With HSE06-D3(BJ)//r2SCAN+rVV10, we obtain for the reaction O-SbCl2* + Te(SiMe3)2 → O-SbCl(Te(SiMe3))* + SiMe3Cl (ligand swap with a co-reactant; following O-H* + SbCl3 → O-SbCl2* + HCl; the grafted Sb is bonded to one O of the surface) on alpha-cristobalite SiO$_{2}$ (101) surface, single silanol coverage 4.9 /nm² (A = 1.63 nm² per surface cell) (remark: not checked against measurements) an adsorption energy before reaction (negative if bound) of -1.20 eV, a reaction energy (from the separated reactants to the separated products) of -0.59 eV, a reaction energy (from the separated reactants to the separated products, at the best site found) of -0.89 eV, a reaction energy (from the separated reactants to the adsorbed products, before desorption) of -1.43 eV and a desorption energy of the gaseous product of 0.85 eV.